Computed values

Q: What does the study of a defect (r2SCAN, against HSE06's band edges) give for Mo on Ga's site in GaTaO4 in Pnc2?
A: The defect formation energy for a midgap Fermi level, minimized over the allowed atomic chemical potentials is -0.41 eV.

Task: estimate the the study of a defect (r2SCAN+rVV10, against HSE06's band edges) result for a Mg interstitial (Mg_i) in Ag2 Cu1 P1 Te4 in I-4, #82.
Answer: defect formation energy for a midgap Fermi level, minimized over the allowed atomic chemical potentials 1.69 eV and energy to form the interstitial from its elemental reservoir at a mid-gap Fermi level -0.46 eV

Task: estimate the the study of a defect (r2SCAN, against HSE06's band edges, with one trapped carrier's self-interaction removed) result for Cd at the Sc position (Cd_Sc) in scandium gallium oxide (Sc3Ga5O12) in Ia-3d, #230.
Answer: defect formation energy for a midgap Fermi level, minimized over the allowed atomic chemical potentials -0.19 eV and E_form (lowest-energy defect site, midgap EF, growth conditions favouring the defect) -0.19 eV

Q: What does the study of a defect (r2SCAN, against HSE06's band edges) give for vanadium at the Si position in Be2 Ge1 N4 Si1 in I-4, #82?
A: The defect formation energy for a midgap Fermi level, minimized over the allowed atomic chemical potentials is 1.37 eV.

Q: What does the study of a defect (r2SCAN+rVV10, against HSE06's band edges) give for interstitial H in CdZnSn2Sb4 in I-4?
A: The defect formation energy for a midgap Fermi level, minimized over the allowed atomic chemical potentials is 1.62 eV.

Task: estimate the the study of a defect (r2SCAN+rVV10, against HSE06's band edges) result for a Co interstitial (Co_i) in arsenic monosulfide (AsS) in Pbcn, #60.
Answer: defect formation energy for a midgap Fermi level, minimized over the allowed atomic chemical potentials 1.81 eV and energy to form the interstitial from its elemental reservoir at a mid-gap Fermi level 0.56 eV

Q: What does the study of a defect (r2SCAN, against HSE06's band edges) give for a Zn interstitial (Zn_i) in strontium niobium oxide (SrNb8O14) in Pbam, #55?
A: The defect formation energy for a midgap Fermi level, minimized over the allowed atomic chemical potentials is 1.24 eV and the energy to form the interstitial from its elemental reservoir at a mid-gap Fermi level is 1.24 eV.

Task: estimate the the study of a defect (r2SCAN, against HSE06's band edges, with one trapped carrier's self-interaction removed) result for P on S's site in NaLa(SO4)2 in P-1.
Answer: defect formation energy for a midgap Fermi level, minimized over the allowed atomic chemical potentials -0.72 eV

Q: What does the study of a defect (r2SCAN, against HSE06's band edges) give for Ga at the Sn position (Ga_Sn) in indium tin oxide (In4Sn3O12) in P-1, #2?
A: The defect formation energy for a midgap Fermi level, minimized over the allowed atomic chemical potentials is 1.82 eV.

Q: What does the study of a defect (r2SCAN, against HSE06's band edges) give for Mo at the Ta position (Mo_Ta) in lithium tantalum niobium oxide (Li2TaNbO6) in R3, #146?
A: The defect formation energy for a midgap Fermi level, minimized over the allowed atomic chemical potentials is -0.54 eV.

Task: estimate the the study of a defect (r2SCAN+rVV10, against HSE06's band edges, with one trapped carrier's self-interaction removed) result for K on Ba's site in Ba4In2Te2Se5 in P4/mbm.
Answer: defect formation energy for a midgap Fermi level, minimized over the allowed atomic chemical potentials -0.05 eV

Task: estimate the the study of a defect (r2SCAN+rVV10, against HSE06's band edges) result for Ni at the Sb position (Ni_Sb) in Sb3 Sc1 Te6 in R-3m, #166.
Answer: defect formation energy for a midgap Fermi level, minimized over the allowed atomic chemical potentials 0.87 eV

Task: estimate the the study of a defect (r2SCAN+rVV10, against HSE06's band edges) result for a Zn interstitial (Zn_i) in mercury cadmium telluride (HgCdTe2) in P-4m2, #115.
Answer: defect formation energy for a midgap Fermi level, minimized over the allowed atomic chemical potentials 1.00 eV and energy to form the interstitial from its elemental reservoir at a mid-gap Fermi level 0.25 eV

Task: estimate the the study of a defect (r2SCAN, against HSE06's band edges) result for Cs on Ba's site in Ba3SrTi4O12 in I4mm.
Answer: defect formation energy for a midgap Fermi level, minimized over the allowed atomic chemical potentials 1.38 eV

Task: estimate the the study of a defect (r2SCAN+rVV10, against HSE06's band edges) result for a Mn interstitial (Mn_i) in Ba2 Si1 Te4 in P21/m, #11.
Answer: defect formation energy for a midgap Fermi level, minimized over the allowed atomic chemical potentials 2.20 eV and energy to form the interstitial from its elemental reservoir at a mid-gap Fermi level 1.05 eV

Q: What does the study of a defect (r2SCAN+rVV10, against HSE06's band edges, with one trapped carrier's self-interaction removed) give for Zn on Si's site in SiSe2 in Ibam?
A: The defect formation energy for a midgap Fermi level, minimized over the allowed atomic chemical potentials is 1.43 eV.

Task: estimate the the study of a defect (r2SCAN, against HSE06's band edges) result for Sb at the Ga position (Sb_Ga) in strontium gallium oxide (Sr5Ga6O14) in P21/c, #14.
Answer: defect formation energy for a midgap Fermi level, minimized over the allowed atomic chemical potentials 1.37 eV

Task: estimate the the study of a defect (r2SCAN, against HSE06's band edges, with one trapped carrier's self-interaction removed) result for Ga at the Ge position (Ga_Ge) in Ba1 Ge1 N2 in Pbca, #61.
Answer: defect formation energy for a midgap Fermi level, minimized over the allowed atomic chemical potentials 0.37 eV

Task: estimate the the study of a defect (r2SCAN, against HSE06's band edges) result for Ni at the B position (Ni_B) in beta-silicon triboride.
Answer: defect formation energy for a midgap Fermi level, minimized over the allowed atomic chemical potentials 3.27 eV

Q: What does the study of a defect (r2SCAN, against HSE06's band edges) give for a Ni interstitial (Ni_i) in alumotantite (aluminum tantalate)?
A: The defect formation energy for a midgap Fermi level, minimized over the allowed atomic chemical potentials is 0.76 eV and the energy to form the interstitial from its elemental reservoir at a mid-gap Fermi level is 0.76 eV.

Task: estimate the the study of a defect (r2SCAN, against HSE06's band edges) result for a Co interstitial (Co_i) in monoclinic hafnium oxide.
Answer: defect formation energy for a midgap Fermi level, minimized over the allowed atomic chemical potentials 2.38 eV and energy to form the interstitial from its elemental reservoir at a mid-gap Fermi level 2.38 eV

Task: estimate the the study of a defect (r2SCAN, against HSE06's band edges) result for Cu at the Ti position (Cu_Ti) in hafnium titanium oxide (HfTi3O8) in P2/c, #13.
Answer: defect formation energy for a midgap Fermi level, minimized over the allowed atomic chemical potentials 1.51 eV and E_form (lowest-energy defect site, midgap EF, growth conditions favouring the defect) 1.08 eV

Q: What does the study of a defect (r2SCAN, against HSE06's band edges, with one trapped carrier's self-interaction removed) give for interstitial Li in GaAl7O12 in R-3?
A: The defect formation energy for a midgap Fermi level, minimized over the allowed atomic chemical potentials is 1.87 eV and the energy to form the interstitial from its elemental reservoir at a mid-gap Fermi level is -0.47 eV.

Q: What does the study of a defect (r2SCAN, against HSE06's band edges) give for interstitial Mg in 3C-SiC in F-43m?
A: The defect formation energy for a midgap Fermi level, minimized over the allowed atomic chemical potentials is 4.53 eV and the energy to form the interstitial from its elemental reservoir at a mid-gap Fermi level is 4.53 eV.

Q: What does the study of a defect (r2SCAN, against HSE06's band edges) give for a S interstitial (S_i) in α-magnesium sesquicarbide?
A: The defect formation energy for a midgap Fermi level, minimized over the allowed atomic chemical potentials is 5.13 eV and the energy to form the interstitial from its elemental reservoir at a mid-gap Fermi level is 1.78 eV.

Q: What does the study of a defect (r2SCAN, against HSE06's band edges) give for Mg at the Sc position (Mg_Sc) in scandium titanium oxide (Sc2TiO5) in Cmc21, #36?
A: The defect formation energy for a midgap Fermi level, minimized over the allowed atomic chemical potentials is 0.51 eV.

Task: estimate the the study of a defect (r2SCAN, against HSE06's band edges) result for vanadium at the Sn position in orthorhombic zinc tin nitride in Pna21, #33.
Answer: defect formation energy for a midgap Fermi level, minimized over the allowed atomic chemical potentials -0.13 eV and E_form (lowest-energy defect site, midgap EF, growth conditions favouring the defect) -0.13 eV

Task: estimate the the study of a defect (r2SCAN, against HSE06's band edges) result for a H interstitial (H_i) in CaAl2Si2-type BaCd2As2 in P-3m1, #164.
Answer: defect formation energy for a midgap Fermi level, minimized over the allowed atomic chemical potentials 1.49 eV

Q: What does the study of a defect (r2SCAN, against HSE06's band edges) give for a P interstitial (P_i) in brookite titanium dioxide?
A: The defect formation energy for a midgap Fermi level, minimized over the allowed atomic chemical potentials is -4.09 eV.

Task: estimate the the study of a defect (r2SCAN, against HSE06's band edges) result for Na at the Cd position (Na_Cd) in copper cadmium gallium telluride (CuCd2GaTe4) in I-42m, #121.
Answer: defect formation energy for a midgap Fermi level, minimized over the allowed atomic chemical potentials 0.43 eV

Task: estimate the the study of a defect (r2SCAN, against HSE06's band edges, with one trapped carrier's self-interaction removed) result for Sn at the Se position (Sn_Se) in Mg1 S1 Se1 Zn1 in P3m1, #156.
Answer: defect formation energy for a midgap Fermi level, minimized over the allowed atomic chemical potentials 2.69 eV

Q: What does the study of a defect (r2SCAN, against HSE06's band edges, with one trapped carrier's self-interaction removed) give for antisite Sc on the Y sublattice (Sc_Y) in yttrium scandium oxide (Y3ScO6) in R-3, #148?
A: The defect formation energy for a midgap Fermi level, minimized over the allowed atomic chemical potentials is 0.36 eV and the E_form (lowest-energy defect site, midgap EF, growth conditions favouring the defect) is 0.36 eV.